First-principles data

3R-YCuO2 by HSE → calculated least direct gap 4.01 eV